## TlAlPAs [Cm]
PET-OMat-S (machine-learned potential) results
energy of formation: -0.2 eV per atom

## hexagonal V₄SnN₂O [P6̄m2], in the Ti₄SnN₂O lattice
HSE06 results
density of states within about 0.2 eV of the Fermi level: 0.553 states/eV per atom

## CuAl4 [R-3m]
r2SCAN results
resistivity at 300 K: 5 μΩ cm

## MnHgCl2 [C2/m]
HISS results
volume: 31 Å³ per atom

## hexagonal YScCTe [P6₃mc], in the YScCSe lattice
HSE06 results
theoretical band gap: 0.0 eV

## orthorhombic CsO [Cmce]
r2SCAN results
lowest optical phonon at the zone centre (negative if imaginary): 36.11 cm⁻¹
mean electronic relative permittivity: 3.034
long-wavelength refractive index (mean over directions): 1.742

## orthorhombic CaMgAgAuZn [C222₁]
r2SCAN results
lattice constant a: 5.844 Å
lattice constant b: 12.43 Å
lattice constant c: 5.823 Å
density: 6.826 g/cm³
mean distance to the nearest neighbour: 2.794 Å

## Li2GeSe2Te [Imm2], -1.5% biaxial strain in the (001) plane
PBEsol results
remark: doubtful
mean electronic relative permittivity: 6.755
long-wavelength refractive index (mean over directions): 2.599

## η-AuSn4 [Ccce], +1.6% biaxial strain in the (001) plane, other dimensions held
r2SCAN+D3(BJ) results
density of states within about 0.2 eV of the Fermi level: 0.417 states/eV per atom
energy relative to the unstrained cell: 5.437 meV/atom
mean in-plane stress, positive in tension: 2.127 GPa

## trigonal ordered KTaSe₀.₅S₁.₅ [P3m1]
r2SCAN results
remark: without LO-TO splitting
top optical phonon: 386 cm⁻¹

## chalcopyrite CuInS₂
HSE12s results
theoretical band gap: 1.6 eV
measured: band gap = 1.5 eV (chalcopyrite)

## triclinic Fr₂Ag₃Au₃S₄ [P1̄]
r2SCAN results
bulk modulus: 12 GPa

## tetragonal TiTa₂Mo₃ [P4/mmm]
PET-OMAD-S (machine-learned potential) results
energy of formation: -0.1 eV per atom

## trigonal Ga₂InN₂As [P3m1]
r2SCAN+D3(BJ) results
density of states within about 0.2 eV of the Fermi level: 0.086 states/eV per atom

## tetragonal Mg₂AuSn [P4/mmm]
r2SCAN+SOC results
energy of formation: -0.4 eV per atom

## BaCu2As2 [P4/mmm]
PBEsol+SOC results
density of states within about 0.2 eV of the Fermi level: 0.417 states/eV per atom

## Cd4SnGeO8 [C2/m], +1.5% biaxial strain in the (010) plane
HSE12 results
volume: 13 Å³ per atom

## 2H-AgAlO₂
PBEsol results
energy of formation: -2.1 eV per atom

## cubic Ta₂TiIr [Fm3̄m]
rVV10 results
bulk modulus: 215 GPa

## Ca2ScRuO6 [Fm-3m]
HSE06 results
remark: not the ground state
largest spin moment on one atom: 1.821 μB

## wurtzite BeO [P63mc], -1% uniaxial strain along [1-100]
SG4 results
lowest optical phonon at the zone centre (negative if imaginary): 320.0 cm⁻¹
mean electronic relative permittivity: 3.139
long-wavelength refractive index (mean over directions): 1.772
measured: unstrained BeO (alpha, P63mc): electronic permittivity = 3 (300 K, approximate); unstrained BeO (bromellite, P63mc): refractive index = 1.725

## rhombohedral KGaH [R3̄m]
PBEsol results
volume: 21 Å³ per atom

## LaMo2Si2N [I4/mmm]
r2SCAN+D3(BJ) results
density of states within about 0.2 eV of the Fermi level: 0.317 states/eV per atom

## chalcopyrite ZnGeAs₂, biaxially strained by +3.6% in the (110) plane
r2SCAN+D3(BJ) results
energy relative to the unstrained cell: 26.71 meV/atom
mean in-plane stress, positive in tension: 5.095 GPa

## rhombohedral ordered Mg₀.₂Zn₀.₈S₀.₆Se₀.₄ [R3m], uniaxially strained by +2.4% along [11̄00]
PBEsol results
energy relative to the unstrained cell: 2.942 meV/atom
uniaxial stress, positive in tension: 1.882 GPa

## hexagonal Sc₃AlN [P6₃/mmc]
MACE-MPA-0 (machine-learned potential) results
lowest optical phonon at the zone centre (negative if imaginary): 90.67 cm⁻¹

## orthorhombic CaCl₂ [Pnnm]
HSE06 results
theoretical band gap: 7.0 eV
measured: band gap = 10.5 eV (single crystal, XPS and quantum yield)

## Be4IrIn [F-43m]
PBEsol results
longitudinal speed of sound in a polycrystal: 5.992 km/s
transverse speed of sound in a polycrystal: 3.503 km/s
elastic Debye temperature: 527.6 K

## orthorhombic BaVN₃ [Cmcm]
r2SCAN results
longest distance from Ba to its first shell of neighbours: 3.101 Å

## rhombohedral ordered PbSi₁.₅Ge₂.₅ [R3m]
r2SCAN results
energy of formation: 0.2 eV per atom

## BaSr2PbSb2O [I4mm]
HSE06 results
highest zone-centre vibration of the computed cell: 269.0 cm⁻¹

## RhPd [P4/mmm], on the lattice of RhNi
PBEsol results
resistivity times mean free path, ρλ (in the basal plane): 3.567 10⁻¹⁶ Ω m²
resistivity times mean free path, ρλ (along c): 3.299 10⁻¹⁶ Ω m²